{"compound": "CaAg2SiSe4", "space_group": "I222", "method": "r2SCAN+rVV10", "electron mass (along a) [m_e]": 0.15, "electron mass (along c) [m_e]": 0.24, "electron mass (along b) [m_e]": 0.43}
{"compound": "Y3PdPt2InSn2", "space_group": "Amm2", "method": "r2SCAN", "field gradient Vzz (Pd) [×10²¹ V/m²]": 6.18, "field gradient's asymmetry (Pd)": 0.41, "quadrupole coupling size (Pd) [MHz]": 98.7, "highest NQR line (Pd) [MHz]": 28.7, "field gradient Vzz (In) [×10²¹ V/m²]": -6.29, "field gradient's asymmetry (In)": 0.18}
{"compound": "monoclinic lithium vanadium chloride (LiV5Cl12)", "space_group": "#12", "method": "r2SCAN+U+rVV10", "plasma frequency [eV]": 0.28, "rms Fermi velocity [×10⁵ m/s]": 0.48, "resistivity times mean free path [×10⁻¹⁶ Ω m²]": 354, "lowest plasma frequency [eV]": 0.05, "highest plasma frequency [eV]": 0.34, "resistivity times mean free path along best axis [×10⁻¹⁶ Ω m²]": 238}
{"compound": "cubic francium sodium lanthanum chloride (Fr2NaLaCl6)", "space_group": "#225", "method": "HSE06", "calculated least direct gap [eV]": 6.49, "calculated band gap with spin-orbit coupling [eV]": 6.46, "calculated least direct gap with spin-orbit coupling [eV]": 6.46}
{"compound": "CuSe2Br6", "space_group": "P-1", "method": "r2SCAN+rVV10", "electron mass (at 15° from [110]) [m_e]": 1.8, "electron mass (at 5° from c) [m_e]": 3.2, "electron mass (at 28° from [1−10]) [m_e]": 5.0}
{"compound": "tetragonal La-Pd compound LaPd12", "space_group": "#139", "method": "r2SCAN", "bulk modulus [GPa]": 157}
{"compound": "LaSc2Zn9", "space_group": "R-3m", "method": "r2SCAN", "bulk modulus [GPa]": 86}
{"compound": "tetragonal actinium thorium phosphide (Ac4ThP5)", "space_group": "#87", "method": "r2SCAN+rVV10", "wavelength (dip in reflectance) [nm]": 410, "reflectance (dip in reflectance) [%]": 27}